Simulation summary

Within PBEsol, the band of the antisymmetric deformation of CH3 bonded to Si (4 modes per cell) at the reacting site after the step O-H* + SiMe3(NEt2) → O-SiMe2(NEt2)* + CH4 on α-cristobalite SiO2(101) surface with 4.9 single silanol groups per nm² (simulation cell of 1.6 nm²) (remark: not checked against measurements; the product may have lower forms) is found to have an IR band intensity per simulation cell (electric field along the surface normal) of 9.2 km/mol.